{"compound": "TiRu", "space_group": "Pm3̄m", "system": "Zr impurity, rich limits set by the pure elements or spontaneous vacancies, ignoring other compounds", "method": "optB86b-vdW on r2SCAN geometries", "remark": "the same calculation in r2SCAN missed its lab check; may not be converged with the cell's size; this route is in doubt", "Q (V_Ru mechanism, equilibrium, Ru-rich, from the most stable site) [eV]": 10.04, "activation energy for Ru-vacancy-mediated diffusion at equilibrium under Ti-rich conditions, referenced to the most stable site [eV]": 5.46}
{"compound": "Al₃Ru₂", "space_group": "I4/mmm", "system": "Ca impurity, rich limits set by the pure elements or spontaneous vacancies, ignoring other compounds", "method": "RPBE on r2SCAN geometries", "remark": "the same calculation in r2SCAN missed its lab check", "Q (V_Ru mechanism, equilibrium, Ru-rich, from the most stable site) [eV]": 6.17, "activation energy for Ru-vacancy-mediated diffusion at equilibrium under Al-rich conditions, referenced to the most stable site [eV]": 2.76}
{"compound": "RuAl", "space_group": "Pm-3m", "system": "dissolved Re, rich limits set by the pure elements or spontaneous vacancies, ignoring other compounds", "method": "RPBE on r2SCAN geometries", "remark": "the same calculation in r2SCAN missed its lab check; this route is in doubt", "Q (V_Ru mechanism, equilibrium, Ru-rich, from the most stable site) [eV]": 5.15, "activation energy for Al-vacancy-mediated diffusion at equilibrium under Ru-rich conditions, referenced to the most stable site [eV]": 6.46, "activation energy for Ru-vacancy-mediated diffusion at equilibrium under Al-rich conditions, referenced to the most stable site [eV]": 2.34, "Q (V_Al mechanism, equilibrium, Al-rich, from the most stable site) [eV]": 8.73}
{"compound": "RuSi", "space_group": "Pm3̄m", "system": "Co impurity, rich limits set by the pure elements or spontaneous vacancies, ignoring other compounds", "method": "optB86b-vdW on r2SCAN geometries", "remark": "the same calculation in r2SCAN missed its lab check; a structure wasn't relaxed in its final electronic state; this route is in doubt", "Q (V_Ru mechanism, equilibrium, Ru-rich, from the most stable site) [eV]": 4.70, "activation energy for Ru-vacancy-mediated diffusion at equilibrium under Si-rich conditions, referenced to the most stable site [eV]": 4.10}